Crystal  Space group  Case  Theory  Remark  Highest phonon wavenumber at q = 0 (without LO–TO splitting) [cm⁻¹]
Al5 Au4 Sn3  No. 111  -  PET-OMat-S (machine-learned potential)  without LO-TO splitting  294
A15 V3Si  -  at 4 GPa  DFT-r2SCAN  without LO-TO splitting  363
Mn2CoPtNi4  Pmm2  -  PET-OMat-S (machine-learned potential)  without LO-TO splitting  269
ordered Mg0.75Zn0.25O  No. 65  -1.6% uniaxial strain along [010]  DFT-PBE  without LO-TO splitting  554
Hf3 Mo1 N2  No. 9  -  PET-OMat-S (machine-learned potential)  without LO-TO splitting  570
Bi1 Pd2 Zn1  No. 225  on the lattice of Pd2AgBi  PET-OMAD-S (machine-learned potential)  without LO-TO splitting  116
Ti3Ta3Al2C4  P3m1  -  MACE-MPA-0 (machine-learned potential)  without LO-TO splitting  638
ordered Al0.5In0.5CuO2  No. 164  -0.8% biaxial strain in the (0001) plane  DFT-PBEsol  without LO-TO splitting  753